crystal, symmetry, system, method, remark, result
ordered Al₀.₅In₀.₅CrO₄, No. 164, -, DFT (PBEsol), -, stiffness matrix element C13 23.49 GPa; stiffness matrix element C33 36.37 GPa; stiffness matrix element C44 21.67 GPa; polycrystalline Poisson's ratio ν (Hill average) 0.331; polycrystalline P-wave velocity 4.477 km/s; transverse wave speed c_T in a polycrystalline solid 2.249 km/s
In2Al3PAs4, Imm2, +2% biaxial strain in the (001) plane, DFT (PBEsol), -, softest optical mode frequency at q = 0 (negative if unstable) 49.42 cm-1
TiN2, Pnnm, -, DFT-LDA, doubtful: it includes the strain energy of another functional's geometry, formation energy from the elements -1.34 eV per atom
RbLiPtF₆, No. 149, -, AM05, -, theoretical band gap E_g 2.72 eV
Ta3Ni, Pm-3n, -, EAM (force field), -, softest optical mode frequency at q = 0 (negative if unstable) 39.00 cm-1
beta-Mn-type Mo₃Al₂C, -, -0.8% strain applied along the [111] axis, SG4, -, electronic DOS in a window of about ±0.4 eV centered on the Fermi energy 0.666 states/eV per atom
Mg2La2Sb2P, I4/mmm, -, r²SCAN-L, -, electronic DOS in a window of about ±0.2 eV centered on the Fermi energy 0.376 states/eV per atom
HfZr2SiC4, P3m1, at 5 GPa, HSE06 hybrid DFT, -, V/N 14.3 Å^3/atom
Na₂MgH₄, No. 139, -, r2SCAN meta-GGA, -, bulk modulus K 33 GPa
Ta₄CoFe₃, No. 123, -, r²SCAN+rVV10, -, magnetic moment per atom 0.58 μB per atom
Os₄FeGa₅, No. 123, ε_biax = -0.8% in the (110) plane, PBEsol+DMFT, -, theoretical band gap E_g 0.00 eV
HfRuSi, No. 189, -, HSE06 hybrid DFT, doubtful: it includes the strain energy of another functional's geometry, formation energy from the elements -1.09 eV per atom
Pb₂CdSnS₄, No. 166, in the Pb₂CdSnSe₄ lattice, HISS, -, theoretical lowest direct bandgap 1.239 eV
kesterite-type Cu₂ZnGeTe₄, -, "+1.5% strain along the [001] axis, no transverse cell relaxation", PBEsol+D3(BJ)+U, -, strain energy E_s 1.361 meV per atom; tension-positive uniaxial stress 1.187 GPa
LaNaSeSO8, P3m1, -, GW (G0W0@r²SCAN), -, theoretical lowest direct bandgap 7.670 eV
orthorhombic SiS2, Ibam, "+2% uniaxial strain along [001], other dimensions held", LC-ωPBE, -, theoretical lowest direct bandgap 9.851 eV